Calculated properties

Formula & Space group & Case & Theory & Remark & Result & experiment \\
\hline
Cu3GeS4 & I-42m & - & GGA-PBEsol & - & density of states within about 0.2 eV of the Fermi level 0.528 states/eV per atom & - \\
CuMgNiY & F-43m & - & r2SCAN meta-GGA & - & density of states within about 0.2 eV of the Fermi level 0.660 states/eV per atom; mean Fermi velocity 5.619 10⁵ m/s; Drude plasma energy (mean over directions) 5.702 eV; resistivity times mean free path, ρλ (mean over directions) 9.093 10⁻¹⁶ Ω m² & - \\
Ga2Zr & P6/mmm & +4.5% shear strain between [0001] and [11-20] & SOGGA & without LO-TO splitting & highest zone-center phonon 303 cm-1 & - \\
MoRuTi2 & P4/mmm & - & HSE06 hybrid DFT & - & density of states within about 0.2 eV of the Fermi level 0.661 states/eV per atom; mean Fermi velocity 5.575 10⁵ m/s; shear modulus (Hill average) 85.07 GPa; Young's modulus (Hill average) 225.4 GPa; elastic constant C11 347.0 GPa; elastic constant C12 176.9 GPa & - \\
Be5Pd & F-43m & - & r2SCAN meta-GGA & - & electron-phonon coupling constant λ 0.265; electrons' mean free path at 300 K 12.57 nm & - \\
V4Mo2N3 & C2 & - & PBEsol+DMFT & - & largest lasting moment of a d shell in the paramagnet 0.220 μB; largest instantaneous moment of a d shell 1.807 μB; mass enhancement of the quasiparticles 1.264 & - \\
InO3Sc & R3c & - & PET-OMAD-S (machine-learned potential) & without LO-TO splitting & highest zone-center phonon 615 cm-1 & - \\
rock-salt strontium oxide & - & +1.5% uniaxial strain along [001] & DFT-LDA & - & theoretical band gap 3.09 eV & unstrained SrO (Fm-3m): band gap = 6.0 eV \\
Bi2Mg2Sr & I4/mmm & +2% biaxial strain in the (001) plane, other dimensions held & mBJ & - & theoretical smallest direct gap 0.451 eV & - \\
GaPd2SrZn & I-4m2 & - & GGA-PBEsol & - & resistivity at 300 K 13.8 μΩ cm & - \\
AsLaPd & Cmcm & - & r2SCAN meta-GGA & - & density 7.896 g/cm³; mean distance to the nearest neighbour 2.774 Å; lattice constant a 4.404 Å; lattice constant b 7.629 Å; lattice constant c 8.017 Å; mean distance from the La site to its 11 nearest neighbours 3.238 Å & - \\
ordered MoGe0.25Sn0.75 & P-43m & - & r2SCAN meta-GGA & - & volume 28.6 Å³/atom & - \\